DFT results

With rev-vdW-DF2//r2SCAN+rVV10, we obtain for the reaction HfCp(NMe2)3 → Hf(C5H5)(NMe2)2* + NMe2* (HfCp(NMe2)3 = (cyclopentadienyl)tris(dimethylamido)hafnium) at a full inhibitor layer of 1-hexyne (bound by BuCCH → C6H9* + ½ H2; 6.3 per nm²), less one molecule per cell, on bare (0001) face of ruthenium (1.57 nm² cell) (remark: not checked against measurements; a structure isn't fully relaxed; a surface atom is drawn up, over an unknown barrier; from a constrained structure, not a true saddle) a transition-state energy (relative to the separated reactants) of 6.69 eV, an activation barrier (from the adsorbed state) of 7.20 eV and a shift of the transition-state energy by the inhibitor (inhibited less uninhibited surface, each at its best site) of 8.46 eV. With ωB97M-V//r2SCAN+rVV10, we obtain for the reaction O-H* + MoOF4 → O-MoOF3* + HF at a full inhibitor layer of (dimethylamino)trimethylsilane (bound by SiMe3(NMe2) + H* → SiC3H9* + C2H7N; 2.8 per nm²) on amorphous SiO2 with 4.1 OH per nm² (1.45 nm² cell) (remark: not checked against measurements; an unconfirmed saddle; one patch of a glass that a learned potential made; the slab has a lower form) a transition-state energy (relative to the separated reactants) of 0.94 eV, an activation barrier (from the adsorbed state) of 1.44 eV and a shift of the transition-state energy by the inhibitor (inhibited less uninhibited surface, each at its best site) of 1.37 eV. With rev-vdW-DF2//r2SCAN+rVV10, we obtain for the reaction [C4H9O3P]H* + HfCp(NMe2)3 → [C4H9O3P]Hf(C5H5)(NMe2)2* + HNMe2 (HfCp(NMe2)3 = (cyclopentadienyl)tris(dimethylamido)hafnium) at a full inhibitor layer of butylphosphonic acid (bound by BuPO3H2 → PC4H10O3* + ½ H2; 5.4 per nm²), less one molecule per cell, on bare (111) face of copper (1.48 nm² cell) (remark: not checked against measurements; from a constrained structure, not a true saddle; the reference layer relaxed to a lower form) a transition-state energy (relative to the separated reactants) of 1.65 eV and an activation barrier (from the adsorbed state) of 2.13 eV. With optB88-vdW//r2SCAN+rVV10, we obtain for the reaction N-H* + HfCl4 → N-HfCl3* + HCl at a full inhibitor layer of hexafluoroacetylacetone (enol) (bound by Hhfac + NH2* → C5HO2F6* + NH3; 1.7 per nm²), less one molecule per cell, on non-crystalline Si$_3$N$_4$ with 4.3 surface NH$_2$ and 4.3 surface NH per square nanometer (1.16 nm² cell) (remark: not checked against measurements; an unconfirmed saddle; its edge-sharing tetrahedra may be unusually reactive; one patch of a glass that a learned potential made; the slab has a lower form) a transition-state energy (relative to the separated reactants) of -0.51 eV, an activation barrier (from the adsorbed state) of 1.31 eV and a shift of the transition-state energy by the inhibitor (inhibited less uninhibited surface, each at its best site) of 0.72 eV. With rev-vdW-DF2//r2SCAN+rVV10, we obtain for the reaction [C6H5N]H* + Hf(NEtMe)4 → [C6H5N]Hf(NEtMe)3* + HNEtMe (Hf(NEtMe)4 = tetrakis(ethylmethylamido)hafnium) at a full inhibitor layer of aniline (bound by aniline + OH* → C6H6N* + H2O; 4.2 per nm²), less one molecule per cell, on amorphous HfO$_2$ with 6.7 OH per 100 Å² of surface (1.19 nm² cell) (remark: not checked against measurements; one patch of a glass that a learned potential made) a transition-state energy (relative to the separated reactants) of 0.28 eV, a reaction energy (from the separated reactants to the adsorbed products) of 0.31 eV and a reaction energy (from the separated reactants to the separated products) of 0.39 eV. Calculations on the reaction [C4H10N]* + MoO2Cl2 → Cl* + [C4H10N]MoO2Cl* at a full inhibitor layer of butylamine (bound by BuNH2 → C4H10N* + ½ H2; 5.9 per nm²) on bare (110) face of molybdenum (1.54 nm² cell) with rev-vdW-DF2//r2SCAN+rVV10 (remark: not checked against measurements; the top may be a constrained point on the way into the layer) yield a transition-state energy (relative to the separated reactants) of 2.06 eV. With r2SCAN+rVV10, we obtain for the reaction O-H* + WCl5 → O-WCl4* + HCl at a full inhibitor layer of aniline (bound by aniline + OH* → C6H6N* + H2O; 4.5 per nm²), less one molecule per cell, on amorphous Al$_2$O$_3$ with 7.2 OH per 100 Å² of surface (1.11 nm² cell) (remark: not checked against measurements; a surface atom is drawn up, over an unknown barrier; an unconfirmed saddle; one patch of a glass that a learned potential made; the slab has a lower form) a transition-state energy (relative to the separated reactants) of 1.20 eV, an activation barrier (from the adsorbed state) of 1.88 eV and a shift of the transition-state energy by the inhibitor (inhibited less uninhibited surface, each at its best site) of 2.60 eV. Calculations on the reaction HfCp(NMe2)3 → C11H22HfN3* + H* (by C-H scission; HfCp(NMe2)3 = (cyclopentadienyl)tris(dimethylamido)hafnium) at a full inhibitor layer of 1,3-dimethylimidazol-2-ylidene (bound by IMe → C5H7N2* + ½ H2; 3.4 per nm²), less one molecule per cell, on bare W(110) (1.48 nm² cell) with rev-vdW-DF2//r2SCAN+rVV10 (remark: not checked against measurements) yield a transition-state energy (relative to the separated reactants) of -0.40 eV, a shift of the transition-state energy by the inhibitor (inhibited less uninhibited surface, each at its best site) of 2.27 eV and a reaction energy (from the separated reactants to the adsorbed products) of -1.41 eV.